First-principles data

Cu (Fm3̄m), random substitution of copper by fluorine, concentration of 2.9 per 100 host sites by DFT-PBEsol (remark: many defects may have changed form on relaxing) -> shortest distance from F to the nearest F 2.45 Å, shortest distance from F to the nearest Cu 2.08 Å, shortest distance from Cu to the nearest Cu 2.43 Å